First-principles data

- Ag₃CuCl₈ (space group C2/m): r²SCAN+rVV10 shifted to the HSE06 gap onset of direct absorption at 10 per μm 1.59 eV, efficiency of an ideal solar cell 0.5 μm thick by direct absorption 30.4 %
- Rb2LiDyBr6 (space group Fm-3m): r²SCAN+rVV10 shifted to the HSE06 gap onset of direct absorption at 10 per μm 5.75 eV, direct absorption at 589 nm 0.00 per μm, efficiency of an ideal solar cell 0.5 μm thick by direct absorption 0.0 %